According to r²SCAN+rVV10, the reaction AsH3(g) → AsH2* + H* (dissociative adsorption) at the two atoms of one dimer (bare Si and bare Si) on Br/Si(001)-(2×1), Br-covered everywhere but the reaction site (2.36 nm² surface cell) has a d(As-Si) of the new bond, product of 2.39 Å and a d(H-Si) of the new bond, product of 1.49 Å.